First-principles data

compound	system	functional	remark	result
clean Cu(111)	reaction HfCp(NMe2)3 → C11H22HfN3* + H* (by C-H scission; HfCp(NMe2)3 = (cyclopentadienyl)tris(dimethylamido)hafnium) at a full inhibitor layer of 1-octanethiol (bound by OctSH → C8H17S* + ½ H2; 6.1 per nm²), less one molecule per cell,, cell footprint 1.48 nm², gas pressure set to 10 Pa	transition-state theory on r2SCAN+rVV10	not checked against measurements; a lower path may exist; a surface atom is drawn up, over an unknown barrier; from a constrained structure, not a true saddle; with estimated vibrations	activation energy of the reaction from the adsorbed state, from the local Arrhenius slope at 250 °C 5.79 eV; log10 A (s⁻¹), reaction from the adsorbed state, 250 °C 12.7; common logarithm of the forward reaction rate coefficient (per second, from the adsorbed state) at 250 °C -43.1; log10 of the reactive uptake coefficient at 250 °C -57.8
dissociation of adsorbed SiN into adsorbed N and adsorbed Si on the Si-terminated CoSi₂(111) surface	-	r2SCAN+rVV10//rev-vdW-DF2	not checked against measurements; the surface itself rearranges	reaction energy relative to isolated adsorbed species, without coadsorbate interactions 0.72 eV
isolated neutral K–Ba diatomic system	lowest-energy state found, ratio of the interatomic potential to the unscreened nuclear repulsion	scalar-relativistic r2SCAN	not checked against measurements	screening function at an interatomic distance of 3.25 Å 3.77e-05; screening function at an interatomic distance of 3.5 Å 2.22e-06; screening function at an interatomic distance of 3.75 Å -2.26e-05
non-crystalline In–Ga–Zn oxide with [In]:[Ga]:[Zn] = 1:3:6	O atom (neighbours Zn at 1.90 Å (which has 4 O), Zn at 1.92 Å (4 O), Zn at 1.92 Å (3 O), Zn at 2.08 Å (3 O); 2.48 Å from the defect) with the most spin in its sphere at an O vacancy holding two H (charge +1; as two H on metals; the missing O was bonded to 4 Zn; nearest metals Zn at 1.8 Å, Zn at 2.1 Å, Zn at 2.5 Å, Zn at 2.8 Å and Ga at 3.4 Å)	LAK on r2SCAN geometries	a learned potential made the glass; the structure isn't a minimum in HSE06; this form is never the stable one in HSE06	s-orbital spin population in the atom's PAW sphere 0.004 electrons; p-electron spin moment of the atom within its PAW sphere 0.189 electrons
elementary step *Zn(acac) → *Zn + *acac over Co(0001)	acac: acetylacetonate	r2SCAN+rVV10//rev-vdW-DF2	the same calculation in rev-vdW-DF2 missed its lab check; the saddle is mainly another motion than the bond's breaking	energy barrier for the surface reaction from the adsorbed initial state 0.54 eV
gas-phase dissociation TiF2(NMe2)⁻ → TiF2 + NMe2⁻	-	ωB97M-V//ωB97X-D3(BJ)	not checked against measurements; a ground state's spin is unsure	0 K dissociation energy 3.63 eV
Ru(CH₃C(CH₂)C(CH₂)CH₂)* on Al-terminated RuAl(100)	-	optB88-vdW//rev-vdW-DF2	the same calculation in rev-vdW-DF2 missed its lab check	energy of formation from Ru(s), CH₄(g) and H₂(g) 5.02 eV
otherwise H-covered 4H-SiC(000-1) with bilayer steps	reaction SiCl4(g) → SiCl3* + Cl* (dissociative adsorption) at two neighbouring atoms of a step's edge (bare Si and bare Si), 2.62 nm² cell	rev-vdW-DF2//r2SCAN+rVV10	r2SCAN+rVV10 missed its lab check on barriers; a spin crossing wasn't calculated; its electronic state is in doubt	activation barrier from the adsorbed state 0.23 eV; activation energy for the back reaction 2.91 eV; energetic span of the reaction path (largest rise from any state to a later one) 0.23 eV